DFT results

PBEsol ΔSCF on r2SCAN+rVV10 geometries run on bare Si(100), with buckled dimers (p(2×2)), surface Si atom (bonded to 3 Si, and to F of the adsorbate; 0.3 Å below the adsorbate-free surface's top heavy atom; one of 2 alike) beside reacted XeF2 (split into Xe (with no bond to the surface) and 2 × F (on Si)), coverage 0.85 per nm² (remark: its lab check passed, but had no case like this; other products may be lower) finished: Si 2p3/2 BE (vs. E_vac of the adsorbate-free surface, one-point calibration to experiment) = 105.26 eV, Si 2p3/2 binding energy shift relative to the substrate peak = 0.92 eV